r2SCAN+rVV10 run on tetragonal ReMnSr2Si2 (space group No. 115) finished: net moment = 0.49 μB per atom
r2SCAN+SOC run on orthorhombic titanium monoselenide(110) surface (space group No. 62), 6.0 Å film (remark: doubtful: it includes the strain energy of another functional's geometry) finished: surface energy = 1.11 J/m²
HSE06 run on rhombohedral GaCdSbSe (space group No. 160) finished: energy of formation = -0.50 eV per atom
PBEsol run on tetragonal GaPtCoTi (space group No. 119) finished: elastic constant C13 = 166.8 GPa, elastic constant C33 = 322.1 GPa, elastic constant C44 = 83.29 GPa, Poisson's ratio (Hill average) = 0.343
r²SCAN run on tetragonal AlCo2Ir(110) surface (space group No. 123), 9.2 Å film finished: mean distance to the nearest neighbour = 2.509 Å, distance between the film's outermost nuclei = 7.978 Å, shortest distance between two atoms = 2.481 Å
r2SCAN+SOC run on Pt6Cu5Sb (space group Immm) finished: density of states within about 0.4 eV of the Fermi level = 0.428 states/eV per atom
PBEsol run on rhombohedral ScLaSe2(11-20) surface (space group No. 166), 15.9 Å film finished: work function = 2.81 eV
HSE12s run on tetragonal PdPt6Mo (space group No. 123) finished: density of states within about 0.4 eV of the Fermi level = 0.736 states/eV per atom